Q: What does RPBE-D3(0) on r2SCAN+rVV10 geometries give for one boron atom on defect-free free-standing hexagonal bilayer SiO$_{2}$ (where it lands)?
A: The total magnetic moment is 1 μ_B.

Task: estimate the HSE06 result for oxygen vacancy near the a-HfO$_{2}$/a-InGaZn$_{4}$O$_{7}$ interface (2.0 Å into the amorphous InGaZn4O7 from interface 2, at a site bonded to 1 Ga + 1 In + 2 Zn) (remark: one site in one model).
Answer: total spin moment in charge state +1 1 μ_B, min. Ga-Zn distance across vacancy (charge state +1) 2.99 Å and largest atomic Hirshfeld spin population, on Ga, charge state +1 0.36 μ_B